Computed values

tetragonal (P42/nmc) HfO₂ doped with 12.5 at.% Ce (cation basis), clamped to the polar phase's (111) plane at 0% biaxial strain, in its own lowest orientation, one quasi-random Hf28Ce4O64 cell by HSE06 on r²SCAN+rVV10 geometries (remark: not checked against measurements; the tetragonal cell is distorted, and is tetragonal only on average) => E_HOMO − E_HOMO(polar Pca2_1 film), anion-aligned -0.04 eV, conduction band minimum relative to that of the polar Pca21 film (aligned at the anions) -0.10 eV